Calculated properties

formula & symmetry & case & functional & result & experimental value \\
\hline
NbP2 & P-1 & - & r2SCAN meta-GGA & lattice parameter along the a axis 3.292 Å; unit cell dimension b 4.727 Å; c-axis lattice parameter 6.843 Å; mass density 5.342 g/cc; mean nearest-neighbour (NN) spacing 2.457 Å; average nearest-neighbor distance around Nb (CN = 11) 2.762 Å & NbP2 (C2/m): density 5.392 g/cm³ (X-ray) \\
zircon-type ZrSiO$_4$ & - & Bi atom occupying a Si lattice site (BiSi), on 1 of 8 sublattice sites & HSE06 hybrid DFT & lattice parameter along the a axis 6.650 Å; c-axis lattice parameter 6.123 Å; doped-site bond distance d$_{avg}$, averaged over the 4 nearest neighbours 2.019 Å; volume change per atom 3.660 % & - \\
hafnium triselenide & P2$_1$/m & Co atom occupying a Se lattice site (CoSe) (site 1 of 3), on 1 of 24 sublattice sites & r²SCAN+rVV10 & lattice parameter along the a axis 5.288 Å; unit cell dimension b 3.723 Å; c-axis lattice parameter 9.483 Å; average distance from the dopant site to its nearest neighbor 2.352 Å; volume change per atom -1.856 % & - \\
InAl$_3$As$_4$ & I2$_1$2$_1$2$_1$ & - & r2SCAN meta-GGA & lattice parameter along the a axis 5.780 Å; unit cell dimension b 5.782 Å; c-axis lattice parameter 23.10 Å & - \\
Al$_6$As$_5$Sb & R3 & - & r2SCAN meta-GGA & lattice parameter along the a axis 7.036 Å; c-axis lattice parameter 20.06 Å & - \\
stannite Cu$_2$HgSnSe$_4$ & - & - & r2SCAN meta-GGA & lattice parameter along the a axis 5.868 Å; c-axis lattice parameter 11.48 Å; mass density 6.402 g/cc; mean nearest-neighbour (NN) spacing 2.474 Å; average nearest-neighbor distance around Se (CN = 4) 2.528 Å & a = 5.829, c = 11.418 Å (tetragonal, XRD), density 6.531 g/cm³ (stannite, 300 K, X-ray) \\
scheelite-type CaMoO4 & I41/a & Lu substituting for Mo, 12.5% Lu & HSE06 hybrid DFT & lattice parameter along the a axis 5.292 Å; c-axis lattice parameter 11.46 Å; doped-site bond distance d$_{avg}$, averaged over the 4 nearest neighbours 2.096 Å; volume change per atom 1.936 % & - \\
BeTl$_2$GeTe$_4$ & I$\bar{4}$2m & Bi atom occupying a Be lattice site (BiBe), on 1 of 4 sublattice sites & r2SCAN meta-GGA & lattice parameter along the a axis 8.582 Å; c-axis lattice parameter 6.861 Å; doped-site bond distance d$_{avg}$, averaged over the 4 nearest neighbours 2.998 Å; volume change per atom 3.389 % & - \\
Zr$_3$C & R$\bar{3}$m & - & r2SCAN meta-GGA & lattice parameter along the a axis 3.286 Å; c-axis lattice parameter 24.23 Å; mass density 6.281 g/cc; mean nearest-neighbour (NN) spacing 2.550 Å; shortest interatomic distance d$_{min}$ 2.305 Å & - \\
strontium aluminum niobate & Fm$\bar{3}$m & Bi atom occupying a Nb lattice site (BiNb), on 1 of 4 sublattice sites & r2SCAN meta-GGA & lattice parameter along the a axis 7.824 Å; doped-site bond distance d$_{avg}$, averaged over the 6 nearest neighbours 2.060 Å; volume change per atom 1.407 % & - \\
Nb$_3$AsS$_6$ & P2$_1$/m & - & r2SCAN meta-GGA & lattice parameter along the a axis 10.38 Å; unit cell dimension b 3.440 Å; c-axis lattice parameter 11.05 Å; mass density 4.862 g/cc; mean nearest-neighbour (NN) spacing 2.427 Å; cell angle beta (conventional cell) 109.1 degrees & - \\
Ti$_3$VTe$_6$ & R$\bar{3}$ & Hf atom occupying a Ti lattice site (Hf$_{Ti}$) (6-fold site), on 1 of 12 sublattice sites & DFT (PBEsol) & lattice parameter along the a axis 6.593 Å; c-axis lattice parameter 18.82 Å; doped-site bond distance d$_{avg}$, averaged over the 6 nearest neighbours 2.811 Å; volume change per atom 1.018 % & - \\
Hf6In5Sb & Cmmm & - & r2SCAN meta-GGA & lattice parameter along the a axis 4.396 Å; unit cell dimension b 13.39 Å; c-axis lattice parameter 8.749 Å; mass density 11.39 g/cc; mean nearest-neighbour (NN) spacing 3.062 Å; shortest interatomic distance d$_{min}$ 3.000 Å & - \\
Mg$_2$Cd$_4$SSe$_5$ & Pm & - & r2SCAN meta-GGA & lattice parameter along the a axis 7.370 Å; unit cell dimension b 4.266 Å; c-axis lattice parameter 10.44 Å & - \\
CsBiO$_2$ & C2/c & Sb atom occupying a Bi lattice site (SbBi), on 1 of 8 sublattice sites & HSE06 hybrid DFT & lattice parameter along the a axis 8.351 Å; unit cell dimension b 9.794 Å; c-axis lattice parameter 5.914 Å; doped-site bond distance d$_{avg}$, averaged over the 4 nearest neighbours 2.079 Å; volume change per atom -0.241 % & - \\
TaRh$_2$Ni & I4/mmm & - & r2SCAN meta-GGA & lattice parameter along the a axis 3.905 Å; c-axis lattice parameter 7.286 Å & - \\